At the DFT-r2SCAN level, BaHo2PdO5 (Pnma) (remark: 4f moments left out) shows a net spin moment of 0.0 μB/atom.
According to r2SCAN+rVV10, K6InO3 (C2/m) has a net spin moment of 0.0 μB/atom.
At the r2SCANh level, Lu2Ge2O7 (C2/m) shows a net spin moment of 0.0 μB/atom.
At the DFT-r2SCAN level, Y4ZrRu2N (C2/c) shows a net spin moment of 0.0 μB/atom.
At the DFT-r2SCAN level, WMoAlB2 (Cmcm) shows a net spin moment of 0.0 μB/atom.
At the DFT-r2SCAN level, Ra2HfO4 (I4/mmm) shows a net spin moment of 0.0 μB/atom.
According to DFT-r2SCAN, BaBi6O (P-3m1) has a net spin moment of 0.0 μB/atom.
At the DFT-r2SCAN level, V2W2O11 (P-1) shows a net spin moment of 0.0 μB/atom.